DFT results

Formula & Case & Theory & Remark & Effective U for charge state +1 [eV] \\
\hline
O on C's site near the interface of SiO2 on the polar faces of 4H-SiC & 0.1 Å into the amorphous SiO2 from interface 2, the C face, (000-1), of 4H-SiC against SiO2, at a site bonded to 4 Si & HISS & one site in one model; the same calculation in HSE06 missed its lab check & 0.17 \\